Q: What does PBEsol give for AlCo(11-20) in P-6m2 (d_slab = 8.1 Å)?
A: The work function φ is 4.19 eV.

Q: What does LDA give for a freestanding sheet of HfSnSe2Te2 in Pm (2 ML) (remark: doubtful)?
A: The work function φ is 5.63 eV.

Task: estimate the PBE result for Fe2CoNi(100) in I-4m2 (d_slab = 7.0 Å).
Answer: work function φ 4.40 eV

Q: What does r2SCAN give for Ti2NbN3(001) in I4/mmm (d_slab = 19.2 Å) (remark: doubtful)?
A: The work function φ is 3.06 eV.